Computed values

triclinic LuBrO5H2 (P1)
functional: r²SCAN+rVV10
density: 5.41 g/cm³
cohesive energy: 4.15 eV/atom

SrNiN (P42/mmc)
functional: phonons alone in r²SCAN, at 300 K
mean free path of electrons at 300 K in r2SCAN: 31.7 nm

Rb2CuRhBr6 (P-3m1)
functional: r²SCAN+rVV10
lowest optical vibration: 33 cm⁻¹
highest vibration at Γ, with the longitudinal shift: 245 cm⁻¹
frequency of Cu in step with its own copies: 80 cm⁻¹

tetragonal Al2Pt5Y (I4/mmm)
functional: r²SCAN, from the Fermi surface
mean plasma frequency: 4.18 eV

Sr2SnTe3 (Immm)
functional: r²SCAN
density: 5.17 g/cm³
energy above competing phases: 36 meV/atom
cohesive energy: 3.69 eV/atom

tetragonal Zn2GeSiSb4 (I-4)
functional: r²SCAN+rVV10
formation energy: -0.01 eV per atom

Hg2SeCl2 (I-4m2)
functional: r²SCAN
formation energy: -0.53 eV per atom

cubic PbHg3Mg4 (Im-3m)
functional: r²SCAN
formation energy: -0.16 eV per atom

orthorhombic NaAlF4 (sodium aluminum tetrafluoride) (Cmc2_1)
functional: r²SCAN+rVV10
calculated least direct gap: 7.74 eV

tetragonal Al2Mg (I4_1/amd)
functional: r²SCAN
magnetic moment: 0.00 μB per atom

orthorhombic SnCaI4 (Pmm2)
functional: rev-vdW-DF2
magnetic moment: 0.00 μB per atom

tetragonal Be2Ir2Th (I4/mmm)
functional: PBEsol
formation energy: -0.69 eV per atom

rhombohedral MgTiF6 (magnesium fluorotitanate) (R-3)
functional: r²SCAN
density: 2.93 g/cm³
energy above competing phases: -63 meV/atom
cohesive energy: 5.22 eV/atom

rhombohedral Y2Si2O22P6 (R-3c)
functional: r²SCAN
electronic permittivity: 2.39
lowest optical vibration at Γ: 43 cm⁻¹
highest vibration at Γ, with the longitudinal shift: 1309 cm⁻¹

tetragonal InKS2 (I4/mcm)
functional: HSE06+D3
calculated band gap: 3.38 eV

trigonal AlLaSiH (P3m1)
functional: r²SCAN
density: 4.54 g/cm³
energy above competing phases: 12 meV/atom
cohesive energy: 4.23 eV/atom
states at Fermi level: 0.44 per eV per atom